Simulation summary

r²SCAN with HSE06 band edges predicts that Be_{B} in w-BN (under the most favorable growth conditions for the defect) (remark: further charges may be stable) has a formation energy with Fermi level in mid gap of -0.31 eV.
r²SCAN with HSE06 band edges gives V_{Cu} in monoclinic Cu2S2Se2SiZn (C2) (under the most favorable growth conditions for the defect) a formation energy with Fermi level in mid gap of 0.04 eV.